Formula  Space group  Functional  Result
lead arsenite  P2₁/c  r2SCAN  mean onsite force constant of the lead atoms 122 N/m; mean onsite force constant of the arsenic atoms 392 N/m; mean onsite force constant of the oxygen atoms 209 N/m
LaCuFeO₄(O₂)  P1  r2SCAN+U  mean onsite force constant of the lanthanum atoms 184 N/m; mean onsite force constant of the copper atoms 371 N/m; mean onsite force constant of the iron atoms 273 N/m; mean onsite force constant of the oxygen atoms 214 N/m
Cs₂Nb₃O₅Cl₇  C2/c  r2SCAN+rVV10  mean onsite force constant of the cesium atoms 32 N/m; mean onsite force constant of the niobium atoms 462 N/m; mean onsite force constant of the oxygen atoms 227 N/m; mean onsite force constant of the chlorine atoms 77 N/m
Rb₂CdCl₂F₂  I4/mmm  r2SCAN+rVV10  mean onsite force constant of the rubidium atoms 41 N/m; mean onsite force constant of the cadmium atoms 140 N/m; mean onsite force constant of the chlorine atoms 55 N/m; mean onsite force constant of the fluorine atoms 60 N/m
Al₄As₂O₉  Pbam  r2SCAN  mean onsite force constant of the aluminum atoms 382 N/m; mean onsite force constant of the arsenic atoms 370 N/m; mean onsite force constant of the oxygen atoms 284 N/m
lithium uranate  Pnma  r2SCAN  mean onsite force constant of the lithium atoms 61 N/m; mean onsite force constant of the uranium atoms 658 N/m; mean onsite force constant of the oxygen atoms 171 N/m
rhombohedral erbium oxyfluoride  -  r2SCAN  mean onsite force constant of the erbium atoms 251 N/m; mean onsite force constant of the oxygen atoms 204 N/m; mean onsite force constant of the fluorine atoms 107 N/m
MnPdO4  C2/m  r2SCAN+U+rVV10  mean onsite force constant of the manganese atoms 420 N/m; mean onsite force constant of the palladium atoms 622 N/m; mean onsite force constant of the oxygen atoms 247 N/m
Sr₄CrMoO₈  C2/m  r2SCAN+U  mean onsite force constant of the strontium atoms 115 N/m; mean onsite force constant of the chromium atoms 367 N/m; mean onsite force constant of the molybdenum atoms 556 N/m; mean onsite force constant of the oxygen atoms 177 N/m
SrCuSbSe₃  P2₁/m  r2SCAN+rVV10  mean onsite force constant of the strontium atoms 63 N/m; mean onsite force constant of the copper atoms 47 N/m; mean onsite force constant of the antimony atoms 81 N/m; mean onsite force constant of the selenium atoms 79 N/m
SnS2O6F2  P21/c  r2SCAN+rVV10  mean onsite force constant of the tin atoms 97 N/m; mean onsite force constant of the sulfur atoms 1279 N/m; mean onsite force constant of the oxygen atoms 393 N/m; mean onsite force constant of the fluorine atoms 207 N/m
rubidium sulfide  Pnma  r2SCAN+rVV10  mean onsite force constant of the rubidium atoms 32 N/m; mean onsite force constant of the sulfur atoms 47 N/m